Computed values

| formula | case | method | shortest W-W bond distance [Å] | longest W-W bond distance [Å] | tungsten–carbon bond distance to the adsorbate [Å] |
|---|---|---|---|---|---|
| bare W(110) | surface W atom (bonded to 10 W, and to C of the adsorbate; 0.1 Å above the adsorbate-free surface's top heavy atom; one of 2 alike) beside intact adsorbed 3-hexyne, coverage 0.88 per nm² | r2SCAN+rVV10 | 2.72 | 3.17 | 2.14 |